Calculated properties

Crystal; Symmetry; Case; Theory; Remark; Result
wurtzite AlN; P63mc; Mo on Al's site, charge -1, spin 2, about C1 symmetry, nucleus: Al with 4 N at 1.86 to 1.91 Å, 3.13 Å from the atom with the most spin; r2SCAN on HSE06 geometries; the sign means little, as η is near 1; quadrupole coupling constant CQ(²⁷Al) -3.42 MHz
corundum (Al2O3); -; carbon dopant on an aluminum site adjacent to a zinc dopant on an aluminum site, charge +3, spin 3/2, about C3 symmetry, nucleus: Al with 6 O at 1.81 to 2.03 Å, 1.93 Å from the atom with the most spin, mean of 3 alike; r2SCAN on HSE06 geometries; "a state with opposed spins is lower; the ground state is unsure"; "quadrupole coupling constant CQ(²⁷Al) 4.64 MHz; spin-up minus spin-down electron count in the atom's Voronoi cell -0.007 electrons"